Task: estimate the r2SCAN+rVV10 result for C<sub>12</sub>H<sub>12</sub>Dy<sub>2</sub>N<sub>2</sub>O<sub>16</sub> (space group P-1) (remark: 4f levels left out).
Answer: first-order pressure coefficient of the electronic gap -130 meV/GPa, computed band gap volume deformation potential 3.49 eV, computed volume deformation potential of the minimum direct band gap 3.75 eV and bulk modulus 26.8 GPa